First-principles data

When the (100) surface of MgCd2ZnTe4 (P-4m2) is calculated with r²SCAN, the E_surf is 0.3 J/m2.

When the tetragonal Ba2HfZrN4(110) surface (I-4, #82) is calculated with r²SCAN, the E_surf is 1.4 J/m2.

When the rhombohedral SrCa3P2I2(0001) surface (R-3m, #166) is calculated with r²SCAN, the E_surf is 0.3 J/m2.

We ran r²SCAN on the trigonal Pb2PoO6(10-11) surface (P-31m, #162) and found that its E_surf is 0.6 J/m2.

When the tetragonal Sc4Ag3Ga(112) surface (P4/mmm, #123) is calculated with r²SCAN, the E_surf is 1.3 J/m2.

When the tetragonal LiLa2AgO4(211) surface (P4/mmm, #123) is calculated with r²SCAN, the E_surf is 0.7 J/m2.

We ran r2SCAN+rVV10 on the orthorhombic AlSbO4(110) surface (Pna21, #33) and found that its E_surf is 1.8 J/m2.

We ran r²SCAN on the cubic Ti2FePd(211) surface (Fm-3m, #225) and found that its E_surf is 2.0 J/m2.